Calculated properties

With DFT (PBEsol), we obtain for Fr3CsCuBr3 in Amm2 a formation energy of -1.20 eV/atom.

With PET-OMat-S (machine-learned potential), we obtain for kesterite Ag₂ZnGeS₄ a formation energy of -0.40 eV/atom. In experiments on Ag2ZnGeS4 (phase not stated), the formation enthalpy is -448.9 kJ/mol (298.15 K, from equilibrium with GeS, Ge and ZnS, extrapolated from about 500 K, EMF of galvanic cells).

With DFT (PBEsol), we obtain for LuHOSe in P21/m a formation energy of -1.96 eV/atom.

With vdW-DF3-opt2, we obtain for K₂TeCl₄I₂ in I4/m, tetragonal (remark: doubtful: it includes the strain energy of another functional's geometry) a formation energy of -1.31 eV/atom.

With rev-vdW-DF2, we obtain for Hf₂CAs in P6₃/mmc, hexagonal a formation energy of -1.10 eV/atom.

With DFT (LDA), we obtain for Mg₂Zn₃SeTe₄ in R3m, rhombohedral (remark: doubtful: it includes the strain energy of another functional's geometry) a formation energy of -0.54 eV/atom.

With DFT (r2SCAN), we obtain for CuSi in Immm, orthorhombic a formation energy of 0.08 eV/atom.

With DFT (r2SCAN), we obtain for Hg₅ZnSe₂Te₄ in P3m1, trigonal a formation energy of -0.26 eV/atom.

With DFT (r2SCAN), we obtain for Cu₅Sn in R32, rhombohedral a formation energy of 0.05 eV/atom.

With DFT (r2SCAN), we obtain for VCr₂ in I4/mmm, tetragonal a formation energy of 0.09 eV/atom.

With vdW-DF2, we obtain for Cs₂RuBr₆ in Fm3̄m, cubic a formation energy of -1.35 eV/atom.

With RPA@r2SCAN, we obtain for MgSiN₂ in Cm, monoclinic a formation energy of -1.17 eV/atom.

Calculations on MgCd₂ZnSe₄ in P4̄2m, tetragonal with DFT (LDA) (remark: doubtful: it includes the strain energy of another functional's geometry) yield a formation energy of -0.72 eV/atom.

With WC, we obtain for La₂InGa in P4/mmm, tetragonal a formation energy of -0.52 eV/atom.

With PET-MAD-S 1.6 (machine-learned potential), we obtain for CTiV in P3m1, trigonal ((3,3) superlattice) a formation energy of -0.67 eV/atom.

Calculations on In₅Cl₂Br₃ in C2/m, monoclinic with optB88-vdW yield a formation energy of -1.03 eV/atom.

Calculations on Zr₃In₂Si in P4/mmm, tetragonal with DFT (PBEsol) yield a formation energy of -0.47 eV/atom.

With DFT (r2SCAN), we obtain for SnSi₆C₇ in I4̄m2, tetragonal a formation energy of -0.14 eV/atom.

Calculations on La₅TiIn₂N₂ in I4/mmm, tetragonal with DFT (PBEsol) yield a formation energy of -0.86 eV/atom.

Calculations on AgInSTe in I2₁2₁2₁, orthorhombic with DFT (r2SCAN) yield a formation energy of -0.46 eV/atom.

With rev-vdW-DF2, we obtain for PtAl₄Ga in P4/mmm, tetragonal a formation energy of -0.49 eV/atom.

Calculations on HfSnTe4 in P3m1 with HSE06+D3(BJ) yield a formation energy of -0.55 eV/atom.

With PET-OMat-S (machine-learned potential), we obtain for AgZnIn₂ in Amm2, orthorhombic a formation energy of 0.01 eV/atom.

With MS2, we obtain for BaCa₃Te₄ in Pm3̄m, cubic a formation energy of -1.70 eV/atom.

Calculations on SrAl₂Te₄ in I422, tetragonal with BEEF-vdW yield a formation energy of -0.85 eV/atom.

With LAK, we obtain for CdTl₄Sb₄S in R3m, rhombohedral (remark: doubtful: it includes the strain energy of another functional's geometry) a formation energy of -0.02 eV/atom.

Calculations on Ba₂CN₂Br₂ in C2/m, monoclinic with WC yield a formation energy of -1.52 eV/atom.

Calculations on AgGa2PTe2 in I-4m2 with DFT (PBEsol) yield a formation energy of -0.22 eV/atom.

Calculations on La₂Y₂GePTe₂ in P2/m, monoclinic with WC yield a formation energy of -1.46 eV/atom.

With HSE06+D3(BJ), we obtain for Ti₂PtS₄Se₂ in P3m1, trigonal a formation energy of -1.15 eV/atom.

Calculations on Cs₂AgCl in R3m, rhombohedral with MACE-MPA-0 (machine-learned potential) yield a formation energy of -0.96 eV/atom.

Calculations on V₂Pd in Fd3̄m, cubic with DFT (r2SCAN) yield a formation energy of -0.07 eV/atom.